Sr2Bi2ZnTi3O12 (space group Cm, monoclinic) was studied in r2SCAN, at 0 K, by one route, where its spontaneous polarisation equals 119.9 μC/cm².